| Compound | Symmetry | Case | Theory | Remark | Result |
|---|---|---|---|---|---|
| wurtzite GaN | P63mc | Fe on Ga's site next to P on N's site, in its lowest form at each charge | DD-r2SCAN | not checked against measurements | acceptor ionization energy (0/−1) 2.96 eV; pressure coefficient of the (0/-1) transition level relative to the valence band maximum 8 meV/GPa; pressure coefficient of EC − ε(0/-1) 30 meV/GPa |
| gas-phase protolysis NiCp2 + HBr → NiCpBr + CpH | - | - | PBE0-D3(BJ)//ωB97X-D3(BJ) | the same calculation in ωB97M-V missed its lab check on transition metals' reaction enthalpies | H(products) − H(reactants) at 298 K -10.2 kJ/mol |
| hydroxylated α-Al₂O₃(0001) slab bearing 15.3 bridging OH per square nanometer of surface | - | band of the bend of OH bonded to two Al (mixed with the Al-O stretch of O bonded to two Al and Zn; the 3rd highest in wavenumber of 4 such; 4 modes per cell) at the reacting site after the step O-SiMe3* + ZnEt2 → O-ZnEt* + SiMe3Et (earlier: SiMe3(NMe2) binds at O-H and loses NMe2 as HNMe2), 1.4 nm² per periodic cell | rev-vdW-DF2 | such values missed their lab check in r2SCAN+rVV10; the product may have lower forms; less sure, as it couples to atoms that were held | intensity-weighted centroid of the harmonic frequencies 788 cm-1 |
| Zn₂SnO₄ (P₄₁₂₂) with Ga/(Ga+Zn) = 3.12% (7.7×10²⁰ cm⁻³) | - | ordered array of neutral impurities, 6 nearest-neighbor O, pure host's r2SCAN lattice, local symmetry 2, spin-orbit coupling neglected | TASK on r2SCAN geometries | the same calculation in HSE06 missed its lab check; another form is close in energy, and other methods may prefer it | optical effective mass for E ∥ c (pure host, rigid bands, equal electron count) 0.421 mₑ; m*_opt ⊥ c (undoped host, rigid bands, same n) 0.414 mₑ |
| sinoite (disilicon dinitride oxide) | - | As hopping between interstitial positions, path: the lowest for long-range travel along one line, charge +1 | r2SCAN | a change of spin could lower the barrier; a rival form or path lies close; not checked against measurements | lowest principal component of the activation elastic dipole tensor, transition state minus the orientation average of the ground state (positive if the crystal expands) -4.1 eV; intermediate principal component of the activation elastic dipole, saddle point minus orientation-averaged ground state (positive if it expands the crystal) 0.2 eV; maximum eigenvalue of the elastic dipole difference P_saddle − ⟨Pgs⟩, with ⟨ ⟩ the average over orientations (positive = expansive) 3.8 eV |
| Si_Ga near the a-Al₂O₃/a-InGaZnO₄ interface | - | 0.3 Å into the amorphous InGaZnO4 from interface 2, at a site bonded to 5 O, Fermi level at the VBM of amorphous InGaZnO4, against Si and α-Ga | r2SCAN | one site in one model; not converged with the cell's size; an unsure charge correction; not checked against measurements | E^f (q = +3) -4.23 eV |
| cubic gallium monoarsenide (GaAs) | F4̄3m, no. 216 | substitutional Ge on the As site at the As-core 90° Shockley partial, Burgers vector 1/6⟨112⟩, line along ⟨110⟩, glide plane (111), core structure: glide set, with the double-period reconstruction, one defect per 16.0 Å of line | r2SCAN | - | shortest bond length of Ge at the dislocation core in the -1 charge state 2.39 angstrom; net atomic charge of Ge at the dislocation core from Löwdin population analysis, charge state -1 -0.02 e; distance of the lowest-energy site from the dislocation core centre, charge state -1 0.7 angstrom; Voronoi excess volume, before segregation, of its most favourable core site at charge -1 2.9 % |
| 4H-carborundum | - | Al incorporated on the Si sublattice paired with antisite Si on the C sublattice, 4H polytype, charge 0, spin 1/2, on the quasi-cubic site of C and the quasi-cubic site of Si, about C3v symmetry, nucleus: Si with 3 Si at 2.16 to 2.17 Å and 1 Al at 2.36 Å, part of the defect and with the most spin | HSE06 | the isotropic part lacks core polarization | ²⁹Si HFC Axx (principal value of smallest magnitude) -73.0 MHz; intermediate-magnitude principal value of the ²⁹Si hyperfine tensor -73.0 MHz; ²⁹Si principal hyperfine coupling constant of largest magnitude -260 MHz |
| monoclinic zirconium(IV) oxide | - | Nb incorporated on the Zr sublattice paired with Sr incorporated on the Zr sublattice, charge -2, spin 1/2, about C1 symmetry, nucleus: Zr with 7 O at 1.99 to 2.31 Å, 3.92 Å from the atom with the most spin | r2SCAN on HSE06 geometries | hardly checked against measurements for such a metal; the isotropic part is numerically unsure by about 3 MHz; the isotropic part lacks core polarization; in a test radical the isotropic part was over 25% off the all-electron value | ⁹¹Zr isotropic hyperfine coupling constant 4.57 MHz |
| MoF₅ adsorbed on the Si-terminated Mo₃Si(110) surface pre-covered by 5.2 I nm⁻² | - | slab cell with a surface area of 1.35 nm² | r2SCAN+rVV10//rev-vdW-DF2 | the same calculation in rev-vdW-DF2 missed its lab check on clean surfaces | surface binding energy of the adsorbate, Eb (negative if bound) -2.53 eV |
| a single Ti adatom on Ir(100) | - | - | r2SCAN+rVV10 | this method missed its lab check on barriers | hopping diffusion barrier E_hop along the lowest-barrier direction 1.021 eV; activation barrier for atomic exchange between the adatom and the surface layer 1.602 eV |
| elementary step SiIOCH(CH₃)₂* → SiOCH(CH₃)₂* + I* at the Si/Ti-terminated (0001) surface of Ti₅Si₃ | - | - | r2SCAN+rVV10//rev-vdW-DF2 | not checked against measurements; run without spin, with rev-vdW-DF2's change with spin added; the program warned about an electronic state | energy of reaction with all species adsorbed separately -0.84 eV |
| amorphous indium gallium oxide with an atomic In:Ga ratio of 1:5 | - | O atom (bonded to 2 Ga; 3.01 Å from the defect) at interstitial H (charge -1; as H on metal; nearest metals Ga at 1.9 Å, In at 1.9 Å, Ga at 3.0 Å, Ga at 3.2 Å and Ga at 3.5 Å) | HSE06 on r2SCAN geometries | such values missed their lab check; a learned potential made the glass; usually not the lowest form at this charge | NQCC C_Q for ¹⁷O 5.22 MHz |
| adsorbed Si₂Cl₆ → adsorbed SiCl₂SiCl₃ + adsorbed Cl on Ni/Si-terminated NiSi(111) bearing 1.9 acac ligands per nm² | - | 1.54 nm² cell, acac: acetylacetonate | rev-vdW-DF2 | this method missed its lab check on clean surfaces' barriers; the clean surface's cell may differ in width | ΔEa,app (covered − clean), with gas-phase reference states 0.34 eV |
| monoclinic hafnium(IV) oxide | P2₁/c, no. 14 | Lu incorporated on the Hf sublattice paired with an O monovacancy, 3-fold Hf-coordinated O site, mean distance 2.08 Å, total magnetic moment 1 μB for q = 0 and 0 μB for q = -1 | DD-r2SCAN | such barriers missed their lab check, and real ones can be far lower | classical activation energy for electron capture at charge 0, from the CC diagram 0.10 eV; Marcus barrier for electron capture in charge state 0 0.08 eV |
| a-In–Ga–Zn–O with cation ratio In:Ga:Zn = 1:4:1 | - | hydroxyl's O at an O vacancy holding two H (charge +2) | HSE06 on r2SCAN geometries | such values missed their lab check; a learned potential made the glass; some sites aren't minima in HSE06; some sites include a lasting rearrangement of the glass | ¹⁷O C_Q magnitude (mean of 9 sites) 5.42 MHz; minimum magnitude of the ¹⁷O quadrupolar coupling constant C_Q over 9 sites 3.93 MHz; maximum absolute nuclear quadrupole coupling constant C_Q of oxygen-17 among 9 sites 7.22 MHz; standard deviation (1σ) of the magnitude of the ¹⁷O quadrupolar coupling constant C_Q over 9 sites 1.08 MHz |
| additional O atom in a-Ru₇₂B₂₈ | - | not ZPE-corrected, mean across cells | r2SCAN | not checked against measurements; an unconverged hop may be higher; leaves out a cell with no converged saddle; for H in metallic glasses such barriers are mostly above the measured ones; a learned potential made the glass | activation energy for permeation per atom relative to triplet O₂ gas 1.01 eV |
| cubic hafnium(IV) carbide (HfC) | Fm3̄m, no. 225 | Mo diffusing by the vacancy mechanism, Hf-site substitutional–vacancy pair, vacancy also on the Hf site | optB86b-vdW on r2SCAN geometries | not checked against measurements | Eb(solute–vacancy), with Eb > 0 for attraction 0.73 eV |
| the reaction Rh(CH2CHCHCH2)(Cp)* + H* → Rh(CH2CHCHCH2)* + CpH* on Rh(111) precovered with 12.7 H per nm² | - | 1.57 nm² cell | harmonic transition-state theory on RPBE//rev-vdW-DF2 | an adsorbate's ring lies on the surface, and has nearly left its metal; an adsorbed state may be short-lived; the barrier may be too low, as DFT didn't follow the whole path; may be too fast, as any rise to the separated fragments isn't counted | common logarithm of the rate constant of the forward reaction in s⁻¹ per site, at 200 °C and unit coverages 6.0; common logarithm of the rate constant of the forward reaction in s⁻¹ per site, at 300 °C and unit coverages 7.3; common logarithm of the rate constant of the forward reaction in s⁻¹ per site, at 400 °C and unit coverages 8.2 |
| rhombohedral dibismuth triselenide | R3̄m, no. 166 | Ti incorporated on the Bi sublattice | r2SCAN+rVV10 | - | Q_Bader(Ti), q = +1 1.74 e |
| bare (010)-oriented β-Ga₂O₃ surface | - | C atom (in C4H10Ga; bonded to 2 H, C and Ga; C-C 1.53 Å, C-Ga 1.96 Å) of reacted GaEt3 (split into C4H10Ga (on O) and C2H5 (on Ga)), adsorbed at an areal density of 0.73/nm² | r2SCAN+rVV10 | the surface is metastable, as it has a lower form; other products may be lower | minimum C–H bond length 1.09 angstrom; max. C-H bond distance 1.10 angstrom; perpendicular height above the outermost heavy atom of the adsorbate-free substrate 2.6 angstrom |
| isolated Al adatom on Cu(110) under 1.5% biaxial tensile strain | - | - | transition-state theory on RPBE with r2SCAN+rVV10's prefactor | not checked against measurements; the prefactor is assumed, and may be tenfold off; only a scale, as the barrier is under 3 kT | atomic exchange rate per path, adatom with surface atom, at 400 °C 1.7e+11 s⁻¹ |
| NH₂-terminated α-cristobalite SiO₂(101) at 4.9 NH₂ nm⁻² | - | etch step (*O)2SiF2 + HF(g) + HF(g) → (*O)SiF3 + *OH + HF(g) (HF breaking the Si-O back bond, with a second HF as the proton's relay; once the site has reacted with 1 HF), A_cell = 1.63 nm² | HSE06-D3(BJ)//r2SCAN+rVV10 with a CCSD(T) cluster correction | not checked against measurements; a better way to the gas may need less; the surface is metastable, as it has a lower form | E_des of the gaseous product 0.40 eV |
| amorphous Ga-Zn oxide (Ga:Zn = 1:5) | - | Zn atom (bonded to 4 O; 3.61 Å from the defect) at an O vacancy with one H 2.5 Å away (charge -1; as H on metal; the missing O was bonded to 1 Ga and 3 Zn; the metals nearest to the vacant site are Ga at 1.6 Å, Zn at 1.6 Å, Zn at 1.7 Å, Zn at 2.5 Å and Ga at 3.2 Å) | LAK on r2SCAN geometries | such values missed their lab check; a learned potential made the glass; metals trap two of the electrons, and in HSE06 such forms are almost never as stable as charge +1 | C_Q(⁶⁷Zn) -22.3 MHz |